At the r²SCAN+rVV10 level, C9H12N2O2S in P21 shows a 11 component of the elastic stiffness tensor in Voigt notation of 23.0 GPa, a 12 component of the elastic stiffness tensor in Voigt notation of 7.5 GPa, a 13 component of the elastic stiffness tensor in Voigt notation of 7.4 GPa, a 22 component of the elastic stiffness tensor in Voigt notation of 17.3 GPa, a 23 component of the elastic stiffness tensor in Voigt notation of 9.5 GPa and a 33 component of the elastic stiffness tensor in Voigt notation of 30.2 GPa.
At the DFT (r2SCAN) level, BaSb2O6 in P-31m shows a 11 component of the elastic stiffness tensor in Voigt notation of 215 GPa, a 12 component of the elastic stiffness tensor in Voigt notation of 101 GPa, a 13 component of the elastic stiffness tensor in Voigt notation of 50.9 GPa, a 33 component of the elastic stiffness tensor in Voigt notation of 108 GPa, a 44 component of the elastic stiffness tensor in Voigt notation of 35.1 GPa and a 15 component of the elastic stiffness tensor in Voigt notation of -15.7 GPa.